* PbSnSe3, sheet, +2.4% uniaxial strain in its plane, at right angles to a shortest lattice vector: DFT-PBE (remark: doubtful) vacuum work function 5.70 eV
* SnMoSe4, nanosheet: PBE+SOC vacuum work function 5.38 eV